Calculated properties

Calculations on one added water molecule (whole or as two hydroxyls) in amorphous In-Zn oxide (In:Zn = 1:3) (at a site beside a void where it rests at charge 0 as two hydroxyls, with O bonded to Zn at 1.95 Å, Zn at 2.09 Å, Zn at 2.13 Å, and O bonded to Zn at 2.01 Å, In at 2.19 Å, Zn at 2.46 Å) with DFT (r2SCAN) (remark: a learned potential made the glass; not checked against measurements, and a related check on crystals missed; one site in one model; includes a lasting rearrangement of the glass) yield a total energy of the two-hydroxyl configuration minus that of the molecular configuration of -0.72 eV.
Calculations on one absorbed water molecule (undissociated or split into a hydroxyl pair) in amorphous InGaZnO4 at a reduced mass density of 5.53 g/cm³ (mean of void-adjacent sites) with DFT (r2SCAN) (remark: a learned potential made the glass; not checked against measurements, and a related check on crystals missed) yield a total energy of the two-hydroxyl configuration minus that of the molecular configuration of -0.40 eV.
With DFT (r2SCAN), we obtain for one added water molecule (whole or as two hydroxyls) in amorphous In-Ga-Zn oxide (In:Ga:Zn = 3:1:2) (at a site beside a void where it rests at charge 0 as two hydroxyls, with O bonded to Ga at 2.10 Å, In at 2.31 Å, In at 2.42 Å, and O bonded to Ga at 1.93 Å, In at 2.12 Å, Zn at 2.40 Å) (remark: a learned potential made the glass; not checked against measurements, and a related check on crystals missed; one site in one model; includes a lasting rearrangement of the glass) a total energy of the two-hydroxyl configuration minus that of the molecular configuration of -0.96 eV.
Calculations on a single H2O inserted into amorphous In-Ga-Zn oxide (1:1:2 cation ratio) as an intact molecule or an OH pair (at a site beside a void where it rests at charge 0 as two hydroxyls, with O bonded to Ga at 1.85 Å, Zn at 2.07 Å, and O bonded to Zn at 2.03 Å, In at 2.19 Å, Zn at 2.44 Å) with DFT (r2SCAN) (remark: a learned potential made the glass; not checked against measurements, and a related check on crystals missed; one site in one model) yield a total energy of the two-hydroxyl configuration minus that of the molecular configuration of -0.53 eV.
Calculations on one added water molecule (whole or as two hydroxyls) in amorphous In-Ga-Zn oxide (In:Ga:Zn = 2:1:1) (at a site beside a void where it rests at charge 0 as two hydroxyls, with O bonded to In at 2.15 Å, In at 2.18 Å, In at 2.45 Å, and O bonded to Zn at 1.95 Å, In at 2.11 Å) with DFT (r2SCAN) (remark: a learned potential made the glass; not checked against measurements, and a related check on crystals missed; one site in one model) yield a total energy of the two-hydroxyl configuration minus that of the molecular configuration of -0.40 eV.
With HISS, we obtain for one added water molecule (whole or as two hydroxyls) in amorphous In-Zn oxide (In:Zn = 1:1) (at a site beside a void where it rests at charge 0 as two hydroxyls, with O bonded to Zn at 1.96 Å, In at 2.11 Å, and O bonded to In at 2.22 Å, In at 2.23 Å, In at 2.55 Å) (remark: a learned potential made the glass; not checked against measurements, and a related check on crystals missed; one site in one model) a total energy of the two-hydroxyl configuration minus that of the molecular configuration of -0.81 eV.
Calculations on a single H2O inserted into amorphous In-Ga-Zn oxide (1:2:1 cation ratio) as an intact molecule or an OH pair (mean of void-adjacent sites) with DFT (r2SCAN) (remark: a learned potential made the glass; not checked against measurements, and a related check on crystals missed) yield a total energy of the two-hydroxyl configuration minus that of the molecular configuration of -0.53 eV.
With hybrid DFT (HSE06), we obtain for a single H2O inserted into amorphous In-Ga-Zn oxide (4:2:3 cation ratio) as an intact molecule or an OH pair (at a site beside a void where it rests at charge 0 as two hydroxyls, with O bonded to Zn at 2.00 Å, In at 2.28 Å, In at 2.30 Å, and O bonded to Ga at 1.92 Å, In at 2.25 Å) (remark: a learned potential made the glass; not checked against measurements, and a related check on crystals missed; one site in one model) a total energy of the two-hydroxyl configuration minus that of the molecular configuration of -0.90 eV.
Calculations on one added water molecule (whole or as two hydroxyls) in amorphous In2O3 (at a site beside a void where it rests at charge 0 as two hydroxyls, with O bonded to In at 2.15 Å, In at 2.17 Å, In at 2.19 Å, and O bonded to In at 2.14 Å, In at 2.17 Å) with DD-PBE0 (remark: a learned potential made the glass; not checked against measurements, and a related check on crystals missed; one site in one model) yield a total energy of the two-hydroxyl configuration minus that of the molecular configuration of -0.96 eV.
With DD-PBE0, we obtain for a single H2O inserted into amorphous In-Ga-Zn oxide (1:4:1 cation ratio) as an intact molecule or an OH pair (at a site beside a void where it rests at charge 0 as a whole molecule, with O bonded to In at 2.24 Å) (remark: a learned potential made the glass; not checked against measurements, and a related check on crystals missed; one site in one model) a total energy of the two-hydroxyl configuration minus that of the molecular configuration of 0.02 eV.
Calculations on one added water molecule (whole or as two hydroxyls) in amorphous In-Ga-Zn oxide (In:Ga:Zn = 5:1:6) (at a site beside a void where it rests at charge 0 as two hydroxyls, with O bonded to In at 2.18 Å, In at 2.29 Å, In at 2.34 Å, and O bonded to Zn at 1.98 Å, In at 2.18 Å) with HSE06 (relaxed in HSE06) (remark: a learned potential made the glass; not checked against measurements, and a related check on crystals missed; one site in one model; includes a lasting rearrangement of the glass) yield a total energy of the two-hydroxyl configuration minus that of the molecular configuration of -0.42 eV.
Calculations on one added water molecule (whole or as two hydroxyls) in amorphous In-Ga oxide (In:Ga = 1:2) (at a site beside a void where it rests at charge 0 as two hydroxyls, with O bonded to Ga at 1.86 Å, Ga at 2.09 Å, and O bonded to Ga at 1.89 Å, Ga at 2.07 Å) with DFT (r2SCAN) (remark: a learned potential made the glass; not checked against measurements, and a related check on crystals missed; one site in one model; includes a lasting rearrangement of the glass) yield a total energy of the two-hydroxyl configuration minus that of the molecular configuration of -0.81 eV.